Computed values

Crystal  Symmetry  Theory  Remark  Result
(0001) HgP₂ surface  P6₃/mmc  band alignment in G0W0 (on r2SCAN's bands)  from the mean of two faces 0.3 eV apart  ionisation energy by G0W0 5.45 eV; electron affinity by G0W0 at the most stable face 4.74 eV
AgCuCdGeSe4  I-4  r2SCAN+rVV10  -  formation energy -0.37 eV per atom